Simulation summary

| Formula | Space group | Method | Remark | Formation enthalpy [eV atom⁻¹] | measured |
|---|---|---|---|---|---|
| orthorhombic Ag2CuAl | Pmmm | DFT-r2SCAN | - | 0.02 | - |
| kesterite Ag2ZnGeS4 | I-4 | TM | doubtful: it includes the strain energy of another functional's geometry | -0.35 | Ag2ZnGeS4 (phase not stated): formation enthalpy -448.9 kJ/mol (298.15 K, from equilibrium with GeS, Ge and ZnS, extrapolated from about 500 K, EMF of galvanic cells) |
| trigonal CaAl2SiSn | P3m1 | DFT-PBEsol | - | -0.25 | - |
| rhombohedral ordered GaP0.5Sb0.5 | R3m | MACE-MPA-0+D3(BJ) (machine-learned potential) | - | -0.19 | - |
| monoclinic MgZnCd2S2Se2 | Pm | SCAN+rVV10 | - | -0.93 | - |
| trigonal TaSn3S4Se4 | P3m1 | DFT (LDA) | doubtful: it includes the strain energy of another functional's geometry | -0.57 | - |
| orthorhombic MgCd2ZnSe4 | Pmm2 | vdW-DF-cx | - | -0.73 | - |
| tetragonal NiRhAl2 | I-4m2 | DFT-r2SCAN | - | -0.72 | - |
| orthorhombic InB4Sb5 | Imm2 | vdW-DF-cx | doubtful: it includes the strain energy of another functional's geometry | 0.42 | - |
| LiAgTa2O6 | R3 | DFT-PBEsol | - | -2.37 | - |
| rhombohedral Mg6HgS6Se | R3m | DFT-r2SCAN | - | -1.43 | - |
| trigonal Sr2MgS3 | P-3m1 | RPA@r²SCAN | - | -2.24 | - |